| Formula | System | Functional | Remark | Largest host-lattice atomic displacement u$_{max}$ [Å] | Host-lattice strain energy [eV] |
|---|---|---|---|---|---|
| transition state for diffusion of B into the Si/Ti-terminated C54-TiSi2(131) surface | axes a < b < c, 1.4 B atoms/nm², between its most stable site on the surface and that up to 2.15 Å deep | rev-vdW-DF2 | the saddle leads to a state with a displaced host atom | 1.27 | 0.98 |